DFT results

When gaseous tBuNHNH2 (name: tert-butylhydrazine) is calculated with r2SCAN-D4//ωB97X-D3(BJ) (remark: this method's mean absolute error is over its lab check's limit), the vertical ionization energy is 8.64 eV. We ran ωB97M-V//ωB97X-D3(BJ) on gaseous Bi(SH)2 (name: bis(sulfanyl)bismuth) (remark: not checked against measurements) and found that its vertical ionization energy is 7.71 eV, its IP_ad is 7.35 eV, its vertical EA is 1.69 eV, its adiabatic EA is 2.02 eV and its VDE (anion) is 2.16 eV. When gaseous WO2(NMe2)2 (name: bis(dimethylamido)dioxotungsten) is calculated with B2GP-PLYP-D3(BJ)//ωB97X-D3(BJ) (remark: not checked against measurements; spin-contaminated), the vertical ionization energy is 8.37 eV. When gaseous SbOF3 (name: trifluorooxoantimony) is calculated with B2GP-PLYP-D3(BJ)//ωB97X-D3(BJ) (remark: not checked against measurements), the vertical ionization energy is 12.27 eV, the IP_ad is 11.63 eV, the vertical EA is 1.70 eV, the adiabatic EA is 2.80 eV and the VDE (anion) is 4.27 eV.